DFT results

Crystal; Case; Theory; Remark; Result
pristine α-Al2O3(0001); ligand transfer O* + MoF6 → O-MoF5* + F*, which hands F to a top Al atom (originally bonded to 3 O), 1.37 nm² cell; ωB97M-V//r2SCAN+rVV10; not checked against measurements; adsorption energy before reaction (negative if bound) -2.29 eV
thermal ALD of RuAl on Al-terminated RuAl(100) from Ru(Me-amd)2(CO)2, then Al(N(CH3)2)3, then H2; doses: 10 Pa for 2 s then 100 Pa for 10 s then 100 Pa for 10 s, with 5 s purges, Me-amd: N,N'-dimethylacetamidinate; a mean-field microkinetic model on rev-vdW-DF2 (worse than guessing on published processes); "this model missed its lab check; depends on steps whose barriers are unknown; growth from the precursor alone may be false; the precursor already loosens a ligand as it lands; the model has no sink for the precursor's carbon, so any that stays limits growth; the cycles deposit an excess of the co-reactant's metal, off the film's composition, with solid C favoured; the co-reactant alone keeps depositing its own metal"; "net per-cycle Al growth at 400 °C 2500 atoms/nm²; net per-cycle Ru growth at 400 °C 0.89 atoms/nm²"
(Al, F) co-doped rutile TiO2 with 1 Al replacing Ti and 1 F replacing O in 8 formula units; lowest arrangement found, (101) film clamped to the lattice of RuO2, space group P1, the ideal rutile cell's axes, single domain at 0 K and fixed strain; DFT (LDA); "the same calculation in r2SCAN+rVV10 missed its lab check; for one orientation of the dopants; r2SCAN+rVV10 missed a lab check of how strain shifts anatase's soft mode; undoped rutile TiO2 comes out much too soft"; "field-induced polarization perpendicular to the film at 1 MV/cm, for the softer field polarity 8.23 μC cm⁻²; energy stored per unit volume at a through-thickness field of 1 MV/cm of the softer polarity 4.10 J/cm³"
gas-phase dissociative electron attachment e⁻ + Si(allyl)H3 → SiH3⁻ + allyl; -; r2SCAN-D4//ωB97X-D3(BJ); not checked against measurements; thermochemical onset at 0 K 1.40 eV
In-Ga-Zn oxide (amorphous, 2:2:1 metal atomic ratio); O atom (bonded to 3 In and 1 Zn at 1.95 to 2.24 Å), defect-free, quenched sample 3; r2SCAN with semicore states; "such values missed their lab check; a learned potential made the glass"; ¹⁷O quadrupolar coupling constant C_Q -1.90 MHz
amorphous form of InGaZnO4; "Zn atom (bonded to 4 O; 3.62 Å from the defect) at interstitial H (charge -1; as a hydroxyl; nearest metals Zn at 2.5 Å, Ga at 2.6 Å, Ga at 2.6 Å, Zn at 2.7 Å and In at 3.0 Å)"; HSE06 on r2SCAN geometries; "such values missed their lab check; a learned potential made the glass; it may ionize in a larger cell; metals trap two of the electrons, and in HSE06 such forms are almost never as stable as charge +1; includes a lasting rearrangement of the glass; the sign means little, as η is near 1"; ⁶⁷Zn quadrupole coupling C_Q (eQV_zz/h) 21.9 MHz
the reaction Ta(CH3C(CH2)CH3)F4* → TaF4* + CH3C(CH2)CH3* on Al-terminated Al3Ta(110); -; harmonic transition-state theory on r2SCAN+rVV10//rev-vdW-DF2; "the same calculation in rev-vdW-DF2 missed its lab check on barriers; the barrier may be too low, as DFT didn't follow the whole path"; "log10 of the forward rate constant in s⁻¹ at 200 °C 2.4; log10 of the forward rate constant in s⁻¹ at 300 °C 4.3; log10 of the forward rate constant in s⁻¹ at 400 °C 5.6; log10 of the site-normalized backward rate constant in s⁻¹ at unit coverages, 300 °C 4.3"
NH3 + bare siloxane-terminated α-quartz SiO2(0001) system; coverage 0.70 per nm², intact; RPBE-D3//r2SCAN+rVV10; not checked against measurements; adsorption energy, negative when adsorption is favourable -0.16 eV